First-principles data

gas-phase reaction Sn(NMe2)4 + HF → SnF(NMe2)3 + HNMe2 by transition-state theory on PBE0-D3(BJ) (remark: not checked against measurements; the reactants first form a complex; the barrier from the reactants' complex may be much higher; at the collision or kT/h limit) => log10 of the pseudo-first-order rate coefficient (s⁻¹) at 400 °C under 100 Pa of the co-reactant 6.9